Simulation summary

According to PBEsol, Mg₂ZrSiO₆ (space group R3) has a θ_D^el of 776.8 K.

According to TASK, NaC (space group Immm) has a calculated electronic band gap of 4.61 eV.

According to PBEsol+DMFT, Ru2Ir9Co (space group P4/mmm) (-2.4% biaxial strain in the (001) plane) has a calculated electronic band gap of 0.00 eV.

According to PBEsol, Ti₄N₂O₅ (space group I4cm) has a static k value of 46.2.

According to WC, Mo₂Ga₂C (space group P6₃/mmc) (+1.6% [0001] uniaxial strain, lateral dimensions fixed) has a density of electronic states g(E) within roughly 0.2 eV on either side of the Fermi level of 0.418 states/eV per atom.

At the PBEsol+D3 level, Ga₂SiSe (space group I-42d) shows a single-crystal elastic constant C13 of 50.41 GPa, a single-crystal elastic constant C33 of 99.27 GPa, a single-crystal elastic constant C44 of 43.23 GPa, a 50th-percentile optical transition energy of 3.382 eV, a ν (Hill average) of 0.284 and a speed of sound (longitudinal, polycrystalline) of 4.994 km s⁻¹.

According to rVV10, C6H4Br2O2Se (space group Pc) has a lowest zone-center optical phonon frequency (negative if imaginary) of 23.61 1/cm.

According to MACE-MPA-0 (machine-learned potential), Ti2IrGe2 (space group P4/mbm) has a Hill-averaged shear modulus G_H of 86.15 GPa, a Young's modulus (Voigt–Reuss–Hill average) of 223.2 GPa, a single-crystal elastic constant C11 of 294.7 GPa, a single-crystal elastic constant C12 of 137.6 GPa, a single-crystal elastic constant C13 of 137.2 GPa and a single-crystal elastic constant C33 of 231.9 GPa.

At the rMS-RPBEl level, Sc₃SnC₂ (space group P6₃/mmc) shows an E_f of -0.59 eV/atom.

At the HSE06+D3 level, CdN₃ (space group P2₁/c) (P = 12 GPa) shows a cell parameter a of 3.090 Å, a b of 11.52 Å, a lattice parameter c of 5.903 Å, a D_calc of 5.191 g/cm3, a mean nearest-neighbor separation of 1.434 Å and a shortest Cd–neighbor distance in the first coordination shell of 2.262 Å.

At the r2SCAN level, CrRh₂ (space group Pnma) shows a density of electronic states g(E) within roughly 0.4 eV on either side of the Fermi level of 0.878 states/eV per atom, a Hill-averaged shear modulus G_H of 138.6 GPa, a Young's modulus (Voigt–Reuss–Hill average) of 358.2 GPa, a ν (Hill average) of 0.293, a speed of sound (longitudinal, polycrystalline) of 6.541 km s⁻¹ and a shear sound speed (polycrystalline) of 3.542 km s⁻¹.

According to HSE06+D3(BJ), Se2Br (space group C2/m) (on the lattice of Se2Cl) has a calculated direct band gap of 1.578 eV.

According to PBEsol, Mo2Cr3C2 (space group C2/m) (-1.2% uniaxial strain along [100]) has an E_strain of 1.631 meV/atom and an applied uniaxial stress (σ > 0 for tension) of -3.854 GPa.

According to PBEsol+U, DyHgPb (space group F-43m) has a calculated electronic band gap of 0.00 eV.

According to OFR2, Nb₂Ni₇ (space group C2/m) has a density of electronic states g(E) within roughly 0.2 eV on either side of the Fermi level of 0.769 states/eV per atom.

According to PET-MAD-S 1.6 (machine-learned potential), NaMg₂Zn₂Bi₃ (space group R-3m) has a single-crystal elastic constant C44 of 11.25 GPa, a ν (Hill average) of 0.241, a speed of sound (longitudinal, polycrystalline) of 2.852 km s⁻¹, a shear sound speed (polycrystalline) of 1.665 km s⁻¹ and a θ_D^el of 180.9 K.

According to HSEsol, AgGa₂PSe₂ (space group I-4m2) ((001) plane strained biaxially by -0.5%) has a calculated electronic band gap of 1.21 eV.

According to rev-vdW-DF2, CaPbZn2O2S2 (space group P3m1) has a D_calc of 5.350 g/cm3, a mean nearest-neighbor separation of 2.145 Å, a cell parameter a of 3.788 Å, a lattice parameter c of 11.85 Å and a mean distance d_avg of the 3 nearest atoms from the Ca site of 2.280 Å.

At the LDA level, K₂CaTa₂O₇ (space group I4/mmm) shows a hole effective mass (harmonic mean over directions) of 1.796 mₑ, a Hill-averaged shear modulus G_H of 64.20 GPa, a Young's modulus (Voigt–Reuss–Hill average) of 163.9 GPa, a single-crystal elastic constant C11 of 336.4 GPa and a single-crystal elastic constant C12 of 55.83 GPa.

According to HSE06, 2H delafossite copper aluminum oxide (ε_biax = +1.5% in the (10-10) plane, all other strains zero) has a calculated electronic band gap of 3.28 eV.

According to LDA (VWN), cobalt distannide (CoSn₂) (space group I4/mcm) has a density of electronic states g(E) within roughly 0.2 eV on either side of the Fermi level of 0.516 states/eV per atom.

According to r2SCAN, Y5CoPd4 (space group P4/mmm) has a mean atomic volume of 21.1 Å³ per atom.

According to rev-vdW-DF2, Ga6Al2Se5S3 (space group P3m1) (+1.5% biaxial strain in the (0001) plane) has a conduction-band effective mass of 0.14 mₑ.

According to r2SCAN, WCo5 (space group Cmmm) (-1.2% biaxial strain in the (001) plane) has a density of electronic states g(E) within roughly 0.2 eV on either side of the Fermi level of 0.836 states/eV per atom, a degree of spin polarisation around E_F of -55.38 % and a largest atomic spin magnetic moment of 1.494 Bohr magnetons.